DFT results

formula	symmetry	theory	remark	net magnetic moment [μB/atom]
monoclinic BCo2Fe2	C2/m, monoclinic	r2SCAN	-	1.7
trigonal HgS3Te	P31, trigonal	r2SCAN	-	0.0
Mn3GaN	Cmcm	r2SCAN	-	0.6
Cu2MnHfS4	P21/c	r2SCAN+rVV10	-	0.0
chalcopyrite ZnGeSb2	I-42d	r2SCAN	-	0.0
triclinic MgAl2(AsO4)2(OH)2·8H2O	P-1, triclinic	r2SCAN	-	0.0
monoclinic Si2TiW3	C2/c, monoclinic	r2SCAN	-	0.0
tetragonal Au2GeP2	I41md, tetragonal	r2SCAN	-	0.0
rhombohedral B3HoO6	R-3, rhombohedral	r2SCAN+rVV10	4f moments left out	0.0
hexagonal Co4Cr2P3	P-6, hexagonal	r2SCAN	the magnetic order is undecided	0.3
orthorhombic As3Au5CaNi	Pmn21, orthorhombic	r2SCAN	-	0.0
orthorhombic BaBi12Cs5Mg6Mn6	Pmm2, orthorhombic	r2SCAN	-	0.0
rhombohedral B6Fe6Os3ScY2	R-3m, rhombohedral	r2SCAN	-	0.7
hexagonal CuFeO3	P63/mmc, hexagonal	r2SCAN+U	the magnetic order is undecided	0.0
In2F3	C2/m	r2SCAN+rVV10	-	0.0
tetragonal MoO4Ta	I41md, tetragonal	r2SCAN+U	-	0.0
hexagonal CrSb3TiV	P-6c2, hexagonal	r2SCAN	-	0.0
GaSnSbSe5	P-1	r2SCAN+rVV10	-	0.0
orthorhombic Se5Sr3Zr	Fmmm, orthorhombic	r2SCAN	-	0.0
rhombohedral Lu2O5Zn2	R-3m, rhombohedral	r2SCAN	-	0.0
monoclinic AgCs4Cu4F24Hf2Zn	C2/m, monoclinic	r2SCAN+U	-	0.0
orthorhombic Pd5Te3	Pmmn, orthorhombic	r2SCAN+rVV10	-	0.0
orthorhombic In3P2	Cmc21, orthorhombic	r2SCAN+rVV10	-	0.0
CaRu2O6	P-31m	HSE06	-	0.0